Simulation summary

shandite Sn<sub>2</sub>Co<sub>3</sub>Se<sub>2</sub>, neutral Co-on-Se antisite (Co<sub>Se</sub>), 28-atom host supercell, chemical potentials taken from the elemental phases by MACE-MPA-0 (machine-learned potential) → formation energy 2.3 eV
Ti-Nb-Mn compound Ti<sub>2</sub>NbMn<sub>3</sub> (P4/mmm), neutral Mn monovacancy (V<sub>Mn</sub>) (next to 8 Ti), 24-atom host supercell, chemical potentials taken from the elemental phases by r2SCAN+rVV10 (remark: doubtful) → formation energy 2.3 eV
CdCl2, sheet by DFT-r2SCAN → ionization potential 8.4 eV
Ti3Sn (I4/mmm), (100) surface, 8.0 Å film by DFT (LDA) (remark: doubtful: it includes the strain energy of another functional's geometry) → surface energy 1.9 J/m2
Y-Sc compound Y<sub>3</sub>Sc<sub>2</sub> (C2/c), (001) face, 8.3-Å-thick slab by DFT-HSE06 (remark: doubtful: it includes the strain energy of another functional's geometry) → surface energy 1.3 J/m2
hafnium copper germanide Hf<sub>2</sub>CuGe (P2<sub>1</sub>/m) by DFT-PBEsol → shortest distance between two atoms 2.412 Å
palladium nickel phosphide PdNiP, thin film exposing the (100) face, approximately 14 Å thick, indexed in the unit cell of the ordered structure by optB88-vdW → density of states within about 0.2 eV of the Fermi level 0.464 states/eV per atom
Nb-Zn-Al compound Nb<sub>2</sub>ZnAl<sub>3</sub> (P6<sub>3</sub>/mmc), substitutional Ni impurity at the Zn site (Ni<sub>Zn</sub>), on 1 of 6 sublattice sites by MS1 → density of states within about 0.4 eV of the Fermi level 0.328 states/eV per atom
gallium selenide Ga<sub>2</sub>Se<sub>5</sub> (C2/m), two-dimensional crystal, 2-layer slab by MGGAC → electron affinity 3.8 eV
TaHfSe<sub>2</sub>Te<sub>2</sub> (Cm), two-dimensional crystal, 2-layer slab by r2SCAN+D3(BJ) → density of states within about 0.2 eV of the Fermi level 0.454 states/eV per atom
Zn-Ga compound Zn<sub>7</sub>Ga<sub>3</sub> (P-1), neutral Ga-on-Zn antisite (Ga<sub>Zn</sub>) (site 3 of 4), Zn-rich limit, 30-atom supercell by r2SCAN+SOC (remark: doubtful: it includes the strain energy of another functional's geometry) → formation energy 0.0 eV
barium hafnium arsenide BaHfAs<sub>2</sub> (R-3m), neutral As monovacancy (V<sub>As</sub>), 28-atom host supercell, chemical potentials taken from the elemental phases by WC (remark: doubtful: it includes the strain energy of another functional's geometry) → formation energy 3.0 eV